DFT results

calcium lead tin telluride (CaPb2SnTe4) (space group P2/m) by mBEEF => mean atomic volume 34 Å³ per atom
SrPdNiAl5 intermetallic (space group Imm2) by PET-OMat-S (machine-learned potential) => mean atomic volume 18 Å³ per atom